Calculated properties

Cd5S4Se(11-20) (space group R3m) (8.5 Å thick layer) was studied in HSE06@PBE, where its ionization energy equals 6.58 eV.
Within r2SCAN meta-GGA, a sheet of In5GaTe3Se3 (space group Cm) (1 layer thick) is found to have an ionization energy of 5.84 eV.
The (110) surface of LiF (space group Fm-3m) (12.9 Å film) was studied in HSE06@PBE, where its ionization energy equals 8.96 eV. As measured, LiF (Fm-3m) has an ionisation energy of 12 eV (approximate value, top of F 2p valence band).
Within LAK, HfMoN2O2(110) (space group C2/m) (11.2 Å thick layer) is found to have an ionization energy of 6.24 eV.
hexagonal lithium peroxide(11-20) (7.9 Å thick layer) was studied in HSE06@PBE, where its ionization energy equals 5.92 eV.
orthorhombic perovskite sodium tantalate(001) (space group Pnma) (5.5 Å thick layer) was studied in HSE06 hybrid DFT, where its ionization energy equals 7.19 eV.
magnesium oxide(110) (8.8 Å thick layer) was studied in PW91, where its ionization energy equals 4.72 eV. As measured, MgO (Fm-3m) has an ionisation energy of 6.7 eV (MIES).
Ga3P2As(010) (space group Imm2) (5.8 Å thick layer) was studied in HSE06@PBE, where its ionization energy equals 5.50 eV.
GeSiO4(100) (space group Cmmm) (9.2 Å thick layer) was studied in r2SCAN+D3(BJ)-ATM, where its ionization energy equals 8.16 eV.
scandium aluminate(100) (space group C2/m) (18.5 Å thick layer) was studied in DFT (PBE), where its ionization energy equals 6.49 eV.
Within DFT (PBE), In2Al3AsSb4(11-20) (space group R3m) (4.4 Å thick layer) is found to have an ionization energy of 5.10 eV.
A sheet of ScBiSb2Te6 (space group Cm) (layer count 2) was studied in HSE06 hybrid DFT (remark: doubtful), where its ionization energy equals 5.73 eV.
defect stannite zinc thiogallate(101) (13.9 Å thick layer) was studied in DFT (PBEsol), where its ionization energy equals 6.28 eV.
Within DFT-LDA, the (110) surface of anatase-type ZrO2 (space group I41/amd) (4.2 Å film) is found to have an ionization energy of 5.53 eV.
A sheet of MoSSe (space group P-3m1) (2 layers) was studied in PBE+D3(BJ), where its ionization energy equals 5.77 eV.
Within DFT-LDA, B1 rubidium bromide(110) (12.4 Å thick layer) is found to have an ionization energy of 5.61 eV.